First-principles data

Within r2SCAN meta-GGA, Zr2Pt2GaSb (space group I-42d) is found to have a lattice constant a of 6.292 Å, a lattice constant c of 12.56 Å, a density of 10.20 g/cm³ and a mean distance to the nearest neighbour of 2.684 Å.

Cs2WO2S2 (space group C2/c) was studied in r2SCAN meta-GGA, where its lattice constant a equals 12.02 Å, its lattice constant b equals 7.741 Å, its density equals 4.417 g/cm³, its mean distance to the nearest neighbour equals 2.268 Å, its β of the conventional cell equals 120.4 ° and its shortest distance from W to its first shell of neighbours equals 1.759 Å.

Within r2SCAN meta-GGA, SnGeSi (space group P-3m1) is found to have a lattice constant a of 4.162 Å, a lattice constant c of 10.25 Å, a density of 4.738 g/cm³, a mean distance to the nearest neighbour of 2.464 Å, a shortest distance from Ge to its first shell of neighbours of 2.400 Å and a longest distance from Ge to its first shell of neighbours of 2.592 Å.

Within r2SCAN meta-GGA, PdTl2F6 (space group Fm-3m) is found to have a lattice constant a of 8.546 Å, a density of 6.697 g/cm³ and a mean distance to the nearest neighbour of 2.165 Å.

AgAuBr2Cl2 (space group P-1) was studied in r2SCAN+D3(BJ), where its lattice constant a equals 4.114 Å, its lattice constant b equals 6.696 Å, its lattice constant c equals 12.02 Å, its density equals 5.697 g/cm³, its mean distance to the nearest neighbour equals 2.427 Å and its shortest distance from Au to its first shell of neighbours equals 2.314 Å.

Within r2SCAN meta-GGA, MoRh2Zn (space group P4/mmm) is found to have a lattice constant a of 2.810 Å, a lattice constant c of 7.056 Å, a density of 10.94 g/cm³ and a mean distance to the nearest neighbour of 2.641 Å.

Within r2SCAN+D3(BJ), SnTiTe4 (space group P2/m) (at 1.5 gigapascals) is found to have a lattice constant a of 6.258 Å, a lattice constant b of 3.851 Å, a lattice constant c of 7.186 Å, a density of 6.495 g/cm³, a mean distance to the nearest neighbour of 2.789 Å and a mean distance from the Sn site to its 6 nearest neighbours of 2.937 Å.

ordered Hf0.25Zr0.5Ti0.25N (space group Cmmm) was studied in r2SCAN meta-GGA (remark: doubtful: the k-mesh, or the interpolation on it, may be too coarse), where its lattice constant a equals 6.347 Å, its lattice constant b equals 8.999 Å and its lattice constant c equals 3.191 Å.

Within r2SCAN meta-GGA, InAl2N3 (space group I-4m2) is found to have a lattice constant a of 3.227 Å, a lattice constant c of 13.78 Å, a density of 4.878 g/cm³, a mean distance to the nearest neighbour of 1.945 Å, a shortest distance from Al to its first shell of neighbours of 1.905 Å and a longest distance from Al to its first shell of neighbours of 1.917 Å.

Cu2Si (space group Fm-3m) was studied in r2SCAN meta-GGA, where its lattice constant a equals 5.480 Å, its density equals 6.263 g/cm³ and its mean distance to the nearest neighbour equals 2.373 Å.

Within r2SCAN meta-GGA, ScAgTiS4 (space group Imma) is found to have a lattice constant a of 7.278 Å, a lattice constant b of 7.552 Å, a lattice constant c of 10.52 Å, a density of 3.780 g/cm³ and a mean distance to the nearest neighbour of 2.466 Å.

In the lab, SrO (Fm-3m) shows a = 5.14 Å and a density of 4.99 g/cm³ (cubic, single crystal, 300 K). rock-salt strontium oxide was studied in r2SCAN meta-GGA, where its lattice constant a equals 5.170 Å, its density equals 4.982 g/cm³, its mean distance to the nearest neighbour equals 2.585 Å and its shortest distance from Sr to another atom equals 2.585 Å.